AuMg₃ (space group P6₃/mmc) by PBE+D3(BJ) -> ΔHf -0.39 eV atom⁻¹